Calculated properties

Within r2SCAN, the Sc2SeS2(010) surface in Immm is found to have an E_surf of 0.45 J m⁻².
Within PBEsol, the neodymium aluminum oxide Nd2AlO3 in Immm is found to have a bulk modulus B0 of 151 GPa.
Mo2SiS6 in P-3m1 was studied in r2SCAN+rVV10, where its magnetic moment equals 0.00 Bohr magnetons per atom.
Within r2SCAN, ZnNiB2O6 in R-3 is found to have a magnetic moment of 0.00 Bohr magnetons per atom.
Within HSE06, intrinsic part, bands filled at 300 K, NaTlBi2 intermetallic in P-3m1 is found to have a spin Hall conductivity (HSE06) of 277 ħ/e S/cm and a HSE06 intrinsic SHC for a spin current polarized along its flow direction of 120 ħ/e S/cm.
Experimentally, LiNbO3 (R3c) has a smallest direct gap of 4.0 eV (single crystal, 298 K, direct transition). the lithium niobium oxide LiNbO3 in Pca21 was studied in r2SCAN, where its computed Eg^dir equals 3.77 eV.
PbAg4Na2Br4Cl4 in I4/mmm was studied in r2SCAN+rVV10, where its mean atomic volume equals 24.6 Å³/atom.
Within r2SCAN, luzonite-type Ga0.75Al0.25As is found to have an E_form of -0.49 eV atom⁻¹.